Simulation summary

| Formula | Space group | System | Method | Remark | Result |
|---|---|---|---|---|---|
| ordered TiPtGe0.5Si0.5 | R3m | - | optB86b-vdW | - | conduction-band effective mass 0.55 m₀ |
| WTi3O8 | Cmmm | neutral Ti vacancy (site 1 of 2), 24-atom cell | r2SCAN | doubtful | DOS within ~0.4 eV of EF 0.000 states/eV per atom |
| TiS2 | P-3m1 | sheet, 1 layer | PBE+D3(BJ) | doubtful | DOS within ~0.2 eV of EF 0.153 states/eV per atom |
| Ta2NbN3 | P-62m | (10-10)-oriented surface, 17.7 Å film | RPBE | doubtful: it includes the strain energy of another functional's geometry | surface energy σ 3.11 J/m^2 |
| ordered Hf0.5Zr0.5 | P-6m2 | Ta substitutional on Hf (Ta_{Hf}), 5.56% Ta | PBE | - | a-axis lattice constant 3.209 Å; unit-cell parameter c 5.111 Å; ⟨dNN⟩ (dopant site, 12-fold coordination) 3.152 Å; ΔV/V (per-atom volumes) -0.516 % |
| C14 Laves phase TiFe2 | P6_3/mmc | (10-10)-oriented surface, 11.9 Å film | LDA | - | avg. NN distance rNN 2.379 Å; film thickness (nucleus to nucleus) 10.63 Å; shortest interatomic contact 2.189 Å |
| ordered W0.5Mo0.5O3 | Pm | 2D sheet, 2 layers | HSE06@PBE | - | calculated VBM–CBM gap 2.23 eV |
| InGaAsBi | R3m | (11-20)-oriented surface, 13.2 Å film | r2SCAN | - | VBM depth below vacuum 4.55 eV |
| ordered Mg0.2Cd0.8Se0.6Te0.4 | R3m | - | PBEsol | - | a-axis lattice constant 4.408 Å; unit-cell parameter c 53.91 Å; mass per unit volume 5.305 g/cm3; avg. NN distance rNN 2.666 Å; shortest interatomic contact 2.630 Å |
| ordered Cd0.2Hg0.4Zn0.4Te | Cm | - | LDA | - | a-axis lattice constant 14.61 Å; unit-cell edge length b 4.414 Å; unit-cell parameter c 10.84 Å |
| ordered Hf0.5Ti0.5Mo0.5W0.5O4 | Pm | - | PBEsol | - | mean nearest-neighbour (NN) distance of tungsten for a coordination number of 6 2.001 Å; mean nearest-neighbour (NN) distance of molybdenum for a coordination number of 6 2.031 Å |
| copper | - | neutral Cu self-interstitial (Cu_{i}), 27-atom cell | PBEsol | - | max. displacement of host atoms 0.334 Å |
| WRu | P-6m2 | neutral Ru-on-W antisite, 36-atom cell, Ru-rich | PET-OMAD-S (machine-learned potential) | - | defect formation enthalpy ΔHf -0.36 eV |
| calcium chloride | Fm-3m | (110)-oriented surface, 7.0 Å film | rev-vdW-DF2 | - | VBM depth below vacuum 6.06 eV |
| Si5C3Sn2 | Cm | - | MACE-MPA-0 (machine-learned potential) | - | Hill-averaged shear modulus GH 24.19 GPa; E_Hill 59.60 GPa; highest Γ-point phonon frequency of the simulation cell 760.7 cm^-1; Voigt-Reuss-Hill Poisson ratio ν_VRH 0.232; vL (polycrystal) 4.146 km/s; aggregate shear-wave velocity VS 2.450 km/s |
| ordered GaP0.5As0.5 | P3m1 | (11-20)-oriented surface, 7.9 Å film | PBEsol | doubtful: it includes the strain energy of another functional's geometry | surface energy σ 0.65 J/m^2 |
| ordered Sc0.5Al0.5N | R-3m | (11-20)-oriented surface, 4.6 Å film | SCAN | doubtful: it includes the strain energy of another functional's geometry | surface energy σ 3.25 J/m^2 |
| InGa4P5 | Imm2 | (100) surface, 7.9 Å film | PBE | - | CBM depth below vacuum 4.02 eV |
| Zr2Ir | I4/mcm | (101)-oriented surface, 10.6 Å film | r2SCAN | - | avg. NN distance rNN 2.691 Å; film thickness (nucleus to nucleus) 9.138 Å; shortest interatomic contact 2.637 Å |
| HfSc2N3 | Immm | - | PBEsol | - | cell volume per atom 11.2 Å³ per atom |
| ordered BiSbSe0.5Te2.5 | Pm | 2D sheet, 3 layers | HSE06 | - | calculated VBM–CBM gap 0.53 eV |
| ordered Mg0.5Zn0.5Se | P3m1 | (11-20)-oriented surface, 8.2 Å film | HSE06 | - | VBM depth below vacuum 6.69 eV |
| TiV4Si3 | I4/mcm | (101)-oriented surface, 4.2 Å film | r2SCAN | - | work function 4.25 eV |
| ZrSn3Te8 | R-3m | - | PBEsol | - | DOS within ~0.4 eV of EF 0.616 states/eV per atom |